Crystal	Symmetry	Case	Functional	Result
monoclinic wolframite scandium niobate	-	(010) slab	the study of adsorption in HSE06+D4 (starting from r²SCAN's structures)	OH adsorption energy (HSE06+D4) 2.00 eV
InTaO₄ (indium tantalate)	C2/m, No. 12	(001) slab	the study of adsorption in HSE06+D4 (starting from r²SCAN's structures)	OH adsorption energy (HSE06+D4) 2.14 eV
TbNi₂Zn₉	I4₁/amd, No. 141	(210) slab	the study of adsorption in HSE06+D4 (starting from r²SCAN's structures)	OH adsorption energy (HSE06+D4) -1.64 eV; Cl* adsorption energy ΔE_ads (hybrid DFT, HSE06+D4) -2.43 eV; HSE06+D4 adsorption energy difference ΔE_Cl* − ΔE_OH* -0.79 eV
Li2Fe3SbO8	P63mc	(10-10) surface	the study of adsorption in HSE06+D4 (starting from r²SCAN's structures)	OH adsorption energy (HSE06+D4) 1.407 eV
double perovskite Sr₂MnTeO₆	P2₁/c, No. 14	(010) slab	the study of adsorption in HSE06+D4 (starting from r²SCAN's structures)	OH adsorption energy (HSE06+D4) -0.51 eV
NiWO₄ (nickel tungstate)	P2/c, No. 13	(010) slab	the study of adsorption in HSE06+D4 (starting from r²SCAN's structures)	OH adsorption energy (HSE06+D4) 1.98 eV
ZnNiGeO₄	Pnma, No. 62	(100) slab	the study of adsorption in HSE06+D4 (starting from r²SCAN's structures)	OH adsorption energy (HSE06+D4) 1.55 eV
KNaGdNbO₅	P4/nmm, No. 129	(111) slab	the study of adsorption in HSE06+D4 (starting from r²SCAN's structures)	OH adsorption energy (HSE06+D4) 1.08 eV
thortveitite-type indium disilicate	-	(110) slab	the study of adsorption in HSE06+D4 (starting from r²SCAN's structures)	OH adsorption energy (HSE06+D4) 2.089 eV
SrPt₂Zn₉	I4₁/amd, No. 141	(110) slab	the study of adsorption in HSE06+D4 (starting from r²SCAN's structures)	OH adsorption energy (HSE06+D4) -1.23 eV; Cl* adsorption energy ΔE_ads (hybrid DFT, HSE06+D4) -2.05 eV; HSE06+D4 adsorption energy difference ΔE_Cl* − ΔE_OH* -0.82 eV
ilmenite-type zinc metagermanate	R3̄, No. 148	(0001) slab	the study of adsorption in HSE06+D4 (starting from r²SCAN's structures)	OH adsorption energy (HSE06+D4) 2.37 eV
ZnTiNb₂O₈	P2, No. 3	(101) slab	the study of adsorption in HSE06+D4 (starting from r²SCAN's structures)	OH adsorption energy (HSE06+D4) 0.577 eV